formula & space group & system & functional & remark & result \\
\hline
Ge & - & defect pair of a substitutional Ga dopant and a vacancy, at the measured lattice, charge -2, spin 1/2, about Cs symmetry, nucleus: Ge with 4 Ge at 2.45 to 2.48 Å, 4.29 Å from the atom with the most spin, mean of 2 alike & PBEsol on HSE06 geometries & probably depends on the cell's size; sensitive to the k-mesh & net spin on the atom (in its Voronoi cell) 0.018 electrons \\
zinc-blende InP & F-43m & Si on In's site next to a vacancy of P, charge +1, spin 1/2, about Cs symmetry, nucleus: Si with 3 P at 2.28 Å, part of the defect and with the most spin & HSE06 hybrid DFT & - & net spin on the atom (in its Voronoi cell) 0.522 electrons; net s spin on the atom (in its PAW sphere) 0.056 electrons; net p spin on the atom (in its PAW sphere) 0.158 electrons \\
4H-SiC & - & defect pair of substitutional Ge on the Si site and substitutional O on the C site, 4H polytype, charge +1, spin 1/2, on the hexagonal site of C and the quasi-cubic site of Si, about Cs symmetry, nucleus: C with 3 Si at 1.86 to 1.87 Å and 1 Ge at 1.93 Å, 1.93 Å from the atom with the most spin & r²SCAN on HSE06 geometries & - & net spin on the atom (in its Voronoi cell) 0.057 electrons \\
Si & - & defect pair of a substitutional Au dopant and an interstitial Li atom, charge 0, spin 1, about C3v symmetry, nucleus: Au with 4 Si at 2.36 to 2.45 Å and 1 Li at 2.48 Å, part of the defect and with the most spin & HSE06 hybrid DFT & the ground state is unsure & net spin on the atom (in its Voronoi cell) 0.351 electrons; net s spin on the atom (in its PAW sphere) -0.005 electrons; net p spin on the atom (in its PAW sphere) 0.143 electrons; net d spin on the atom (in its PAW sphere) 0.102 electrons \\
monoclinic ZrO$_{2}$ & No. 14 & substitutional Pd on the Zr site, charge +1, spin 1/2, about C1 symmetry, nucleus: Zr with 7 O at 2.04 to 2.30 Å, 4.78 Å from the atom with the most spin & r²SCAN on HSE06 geometries & a lower, rearranged state exists & net spin on the atom (in its Voronoi cell) 0.000 electrons \\
monoclinic HfO2 & P21/c & S on O's site next to a vacancy of O, charge +1, spin 1/2, on the O site with 3 Hf at a mean 2.08 Å and the O site with 3 Hf at a mean 2.08 Å, about C1 symmetry, nucleus: Hf with 5 O at 2.07 to 2.16 Å and 1 S at 2.37 Å, 3.56 Å from the atom with the most spin & PBEsol on HSE06 geometries & - & net spin on the atom (in its Voronoi cell) 0.123 electrons \\
AlN & - & defect pair of substitutional Ga on the Al site and substitutional Hf on the Al site, charge 0, spin 1/2, about C1 symmetry, nucleus: Hf with 5 N at 2.02 to 2.94 Å, part of the defect and with the most spin & DD-PBE0 on HSE06 geometries & - & net spin on the atom (in its Voronoi cell) 0.322 electrons \\
HfZrO$_{4}$ & No. 7 & defect pair of substitutional Ga on the Hf site and an O monovacancy, polar orthorhombic phase, Hf and Zr in alternate (001) planes, charge -2, spin 1/2, on the O site with 2 Hf and 1 Zr at a mean 2.11 Å, about C1 symmetry, nucleus: Hf with 6 O at 2.03 to 2.33 Å, 3.3 Å from the atom with the most spin & r²SCAN on HSE06 geometries & - & net spin on the atom (in its Voronoi cell) 0.101 electrons \\